DFT results

Rb2In2(Te4O10)(TeO3)2 (P-1, triclinic) by revTPSS -> E_f -1.30 eV/atom
CuF (F-43m, cubic) by rVV10 -> E_f -0.91 eV/atom
PbCl2-type SnCl2 by BEEF-vdW, with its ensemble's spread -> E_f -1.18 eV/atom [experiment: formation enthalpy = -325 kJ/mol (298 K)]
osbornite (TiN) by optB88-vdW -> E_f -1.95 eV/atom [experiment: formation enthalpy = -337.86 kJ/mol (298 K)]